Calculated properties

formula; symmetry; system; method; remark; result
Si(100)-(2×1), with one NH2 and one H on each dimer, and every NH2 on the same side of the row; -; "band of the wag of NH2 bonded to Si (mixed with the Si-N stretch of NH2 bonded to Si; 4 modes per cell) at the reacting site before the step N-H* + MoO2Cl2 → N-MoO2Cl* + HCl, 1.2 nm² cell"; rev-vdW-DF2; not checked against measurements; infrared intensity (per cell, field normal to the surface) 200 km/mol
the reaction Si2H6* → 2 SiH3* on Mo(111); -; -; optB88-vdW//rev-vdW-DF2; not checked against measurements; reaction energy (each species adsorbed separately) -2.99 eV
amorphous mixed oxide of indium, gallium and zinc in the atomic proportions 1:3:6; -; "Zn atom (bonded to 4 O; 3.28 Å from the defect) at an O vacancy (charge 0; the missing O was bonded to 1 Ga and 3 Zn; nearest metals Ga at 1.6 Å, Zn at 1.6 Å, Zn at 1.9 Å, Zn at 2.5 Å and Zn at 3.3 Å)"; HSE06 on r2SCAN geometries; "such values missed their lab check; a learned potential made the glass"; quadrupole coupling C_Q of ⁶⁷Zn -14.4 MHz
surface-hydroxylated m-HfO₂(1̄11) (2.3 OH_t and 2.3 OH_br per nm²); -; "surface O atom (bonded to Hf, and to Hf of the adsorbate; accepting an H bond from O; level with the adsorbate-free surface's top heavy atom) beside the adsorbed product of the step O-H* + Hf(OiPr)4 → O-Hf(OiPr)3* + iPrOH, adsorbed at an areal density of 0.76/nm²"; r2SCAN+rVV10; the product may have lower forms; "bond length O-Hf 2.05 Å; bond length O-Hf (to the adsorbate) 1.92 Å; hydrogen-bond length from H to its acceptor (accepted from O) 1.98 Å"
anatase-phase TiO₂; -; (001) film clamped to the lattice of SrVO3, space group I41/amd, the ideal anatase cell's axes a ≤ b, single domain at 0 K and fixed strain; r2SCAN+rVV10 with PBEsol's Born charges and ε∞; this method missed its lab check; "permittivity between fields of ±1 MV/cm (normal to the film) 27.3; polarization induced by 1 MV/cm (normal to the film) 2.33 μC/cm²; energy density stored at 1 MV/cm (normal to the film) 1.17 J/cm³"
α-Si3N4; P31c; Re on Si's site, on the 6c site with 4 N neighbours at a mean 1.74 Å; r²SCAN; -; "distance from the Re atom to its nearest neighbour, N (charge +2) 1.86 Å; displacement of the Re atom from the lattice site (charge +2) 0.15 Å; distance from the Re atom to its nearest neighbour, N (charge +1) 1.89 Å; displacement of the Re atom from the lattice site (charge +1) 0.22 Å; distance from the Re atom to its nearest neighbour, N (charge 0) 1.91 Å; displacement of the Re atom from the lattice site (charge 0) 0.34 Å"
Al-doped rutile TiO₂ with 2 Al replacing Ti and 1 O vacancy per 16 formula units; -; lowest arrangement found, (110) film at -1% biaxial strain, space group Fmm2, the ideal rutile cell's axes a ≤ b; PBEsol on r2SCAN+rVV10 geometries; "not checked against measurements; the rutile cell can't hold a distortion that may lower it; for one orientation of the dopants"; "mean Born effective charge of O along a -2.71 e; mean Born effective charge of O along b -2.71 e; mean Born effective charge of O along c -3.41 e"
dissociation of adsorbed SiBrCl into adsorbed SiBr and Cl on Si/Ti-terminated C54 TiSi₂(131) (a < b < c setting); -; -; harmonic transition-state theory on RPBE//rev-vdW-DF2; -; "log10 of the forward rate constant in s⁻¹ (200 °C) 11.4; log10 of the forward rate constant in s⁻¹ (300 °C) 11.9; log10 of the forward rate constant in s⁻¹ (400 °C) 12.2"
gaseous RhHF2; -; -; ωB97M-V//PBE0-D3(BJ); -; ground-state spin multiplicity 3
Nb-doped InGaZnO₄ (R3m, 6.25% of Zn sites, 7.7×10²⁰ cm⁻³); -; layered Ga/Zn ordering, periodically repeated neutral impurities, r2SCAN lattice of the pure host crystal, spin-orbit coupling not included; LAK on r2SCAN geometries; "not checked against measurements; dopant states pin the Fermi level, so the carrier count is an estimate"; "magnetic moment per dopant 1.64 μB; magnetic moment on Nb 1.23 μB; magnetic moment on Nb's neighbors 0.05 μB"
antipolar orthorhombic Pbca Hf₀.₅Zr₀.₅O₂ with a scandium cation fraction of 6.25% and a compensating oxygen-vacancy concentration of 1.56% of O sites; -; -3% biaxial strain relative to the polar phase's (001) plane, lowest-energy orientation for this phase, one Hf₁₅Zr₁₅Sc₂O₆₃ SQS cell; r2SCAN+rVV10; -; "mean Bader charge of Sc 2.11 e; mean Bader charge of Hf 2.72 e; mean Bader charge of Zr 2.68 e; mean Bader charge of O -1.35 e"
gas-phase dissociative electron attachment e⁻ + Nb(OEt)2 → Nb(OEt)⁻ + OEt; -; -; B2GP-PLYP-D3(BJ)//ωB97X-D3(BJ); "not checked against measurements; spin-contaminated; a structure keeps a stray imaginary mode"; thermochemical threshold energy at 0 K 4.73 eV
gas-phase dissociative electron attachment e⁻ + Ga(C5Me5)Me2 → Ga(C5Me5)Me⁻ (rearranged) + CH3; -; -; r2SCAN-D4//ωB97X-D3(BJ); not checked against measurements; thermochemical threshold energy at 0 K 1.46 eV
the gas-phase reaction GaMe(OMe)2 → Ga(OMe)2 + Me; -; -; a collision-limit estimate on ωB97M(2)//PBE0-D3(BJ); not checked against measurements; "log10 of an upper bound on the high-pressure rate constant in s⁻¹ (200 °C) -17.8; log10 of an upper bound on the high-pressure rate constant in s⁻¹ (300 °C) -11.5; log10 of an upper bound on the high-pressure rate constant in s⁻¹ (400 °C) -7.1"
Si₂₈B₆P₄O₇₅ glass (a borophosphosilicate with Si, B and P in the atomic proportions 14:3:2); -; reaction P-O + H2 → P-H + H-O of one molecule with one P-O bond, at one 1.56 Å bond picked for a low transition state, with the attacked P bonded to 4 O, and the leaving O to 1 P and 1 Si at an angle of 152° to the bond, with the molecule beside it, before it reacts; r2SCAN+rVV10; the glass is a bond-switching model; "distance from the attacked P to the leaving O 1.55 Å; distance from the attacked P to the molecule's attacking H 2.93 Å; distance from the molecule's attacking H to the transferred H 0.75 Å; distance from the leaving O to the transferred H 4.21 Å"
amorphous SiO2 with 4.1 OH per nm²; -; "H2O adsorbed on a full inhibitor layer of (dimethylamino)trimethylsilane (bound by SiMe3(NMe2) + H* → SiC3H9* + C2H7N; 2.8 per nm²), 1.45 nm² cell"; optB88-vdW//r2SCAN+rVV10; "r2SCAN+rVV10 missed its lab check on layers' densities and losses; one patch of a glass that a learned potential made; the slab has a lower form"; molecular adsorption energy (negative if bound) -0.57 eV